Calculated properties

Mg₂AuZn₃ (space group R-3m), Cd substitutional on Mg (Cd_{Mg}), site fraction 1/8
functional: DFT-PBEsol
substitution energy E_sub: 0.47 eV

VSn2 (space group P6222), (0001) surface, 4.9 Å film
functional: DFT-PBEsol
mean nearest-neighbor separation: 2.827 Å
slab thickness between the outermost nuclei: 2.707 Å
shortest interatomic distance: 2.827 Å

TiTa₂NbC₄(110) surface (space group P4mm), 11.0 Å slab
functional: PET-OMAD-S (machine-learned potential)
surface energy: 1.68 J/m2

Y₂SnC (space group R-3m)
functional: DFT-PBEsol
remark: without LO-TO splitting
highest optical phonon frequency at Γ: 456 cm⁻¹

MgCd₂S₂Se (space group Imm2)
functional: DFT-r2SCAN
theoretical energy gap: 1.92 eV

ScAu₃(100) surface (space group Pmmn), 9.6 Å slab
functional: DFT-HSE06
remark: doubtful: it includes the strain energy of another functional's geometry
surface energy: 1.12 J/m2

rutile SnO2 (space group P42/mnm), (101) surface, 10.7 Å film
functional: HSE12
theoretical energy gap: 2.74 eV
measured: bulk SnO2 (rutile, P42/mnm): band gap = 3.5 eV

Ti₂CoNi₂Si₄(11-20) surface (space group P3m1), 3.8 Å slab
functional: BEEF-vdW
remark: doubtful: it includes the strain energy of another functional's geometry
surface energy: 1.94 J/m2